DFT results

RuAl (space group Pm-3m), adsorbed atomic F on the (110) surface, unreconstructed, with the step along [1-11], on the vicinal (5 4 -1) surface with terraces 10.9 Å wide, one F per 10.3 Å of step
functional: RPBE on rescaled PBEsol geometries
remark: the same calculation in r2SCAN+rVV10 missed its lab check
step binding energy (most stable step site vs. most stable terrace site, positive if the step is favored): 0.67 eV
change in step energy per unit length on moving F from the terrace to the step: -64 meV/Å
base-10 logarithm of the occupation of the most favourable step site relative to the most favourable terrace site (dilute Boltzmann approximation, 25 °C): 11.3
base-10 logarithm of the occupation of the most favourable step site relative to the most favourable terrace site (dilute Boltzmann approximation, 200 °C): 7.2
base-10 logarithm of the occupation of the most favourable step site relative to the most favourable terrace site (dilute Boltzmann approximation, 400 °C): 5.0

Pt (space group Fm-3m), solute element Co at the (111)-oriented free surface, unreconstructed stepped (332) surface with 12.8 Å wide terraces separated by close-packed, {111}-microfaceted B steps, one Co every 8.3 Å along the step direction
functional: LDA on rescaled PBEsol geometries
remark: the same calculation in r2SCAN+rVV10 missed its lab check
step binding energy (most stable step site vs. most stable terrace site, positive if the step is favored): 0.08 eV
change in step energy per unit length on moving Co from the terrace to the step: -9 meV/Å
base-10 logarithm of the occupation of the most favourable step site relative to the most favourable terrace site (dilute Boltzmann approximation, 25 °C): 1.3
base-10 logarithm of the occupation of the most favourable step site relative to the most favourable terrace site (dilute Boltzmann approximation, 200 °C): 0.8
base-10 logarithm of the occupation of the most favourable step site relative to the most favourable terrace site (dilute Boltzmann approximation, 400 °C): 0.6